Compound & Symmetry & Functional & Result & measured \\
\hline
VOCl & Pmmn & r2SCAN+U+rVV10 shifted to the HSE06 gap & refractive index along the a axis at 589 nm 2.09; n (E ∥ b, λ = 589 nm) 2.02; refractive index n in the crystallographic c direction at λ = 589 nm 2.00 & - \\
GeS & #186 & r2SCAN+rVV10 shifted to the HSE06 gap & real part of the refractive index at 589 nm with the electric field perpendicular to c 3.16; refractive index n in the crystallographic c direction at λ = 589 nm 3.08 & GeS (Pnma): refractive index = 3.267 (at 589 nm), refractive index = 3.5 (single crystal, 298 K, zero-frequency limit, electronic part only) \\
LiWBr6 & C2/m & r2SCAN+U+rVV10 shifted to the HSE06 gap & refractive index n for 589 nm light polarised at 50° to the c axis 2.50; RI at 589 nm (vibration direction 28° from a) 2.61; n (E ∥ b, λ = 589 nm) 2.59 & - \\
AgNp$_{2}$O$_{9}$Rb$_{3}$ & #164 & r2SCAN shifted to the HSE06 gap & real part of the refractive index at 589 nm with the electric field perpendicular to c 2.37; refractive index n in the crystallographic c direction at λ = 589 nm 2.45 & - \\
AmAs$_{2}$Cs$_{2}$O$_{8}$ & #141 & r2SCAN shifted to the HSE06 gap & real part of the refractive index at 589 nm with the electric field perpendicular to c 2.06; refractive index n in the crystallographic c direction at λ = 589 nm 2.59 & - \\
ordered W$_{0.5}$Mo$_{0.5}$TeSe & #156 & r2SCAN+rVV10 shifted to the HSE06 gap & real part of the refractive index at 589 nm with the electric field perpendicular to c 4.93; refractive index n in the crystallographic c direction at λ = 589 nm 3.79 & - \\
Al$_{2}$As$_{3}$Cs$_{3}$ & #11 & r2SCAN+rVV10 shifted to the HSE06 gap & index of refraction at 589 nm approximately perpendicular to the bc-plane 2.82; refractive index n for 589 nm light polarised at 5° to the c axis 2.99; n (E ∥ b, λ = 589 nm) 3.12 & - \\
CrGaMgS$_{4}$ & #74 & r2SCAN shifted to the HSE06 gap & refractive index along the a axis at 589 nm 2.73; n (E ∥ b, λ = 589 nm) 2.80; refractive index n in the crystallographic c direction at λ = 589 nm 2.76 & - \\